Computed values

Ta5WMo6 in Immm, #71 was studied in DFT-HSE06, where its electronic DOS in a window of about ±0.4 eV centered on the Fermi energy equals 0.517 states/eV per atom.
A neutral gallium vacancy in Ga2AlBN4 in P-42m, #111 (32-site supercell) was studied in r²SCAN+D4, where its net magnetic moment of the simulation cell (spin only) equals 3 μ_B and its largest single-site spin moment (m_max) equals 0.451 μ_B.